Simulation summary

crystal & system & functional & remark & -2/-3 trap level above the valence band edge of 4H-SiC [eV] \\
\hline
Si vacancy near the 4H-SiC/nitrided SiO2 interface, polar faces & 1.3 Å into the 4H-SiC from interface 2, the C face, (000-1), of 4H-SiC against nitrided SiO2, at a site bonded to 2 C + 2 N & r2SCAN & one site in one model; one charge is only metastable; includes a wider rearrangement of the stack; the same calculation in HSE06 missed its lab check & 2.89 \\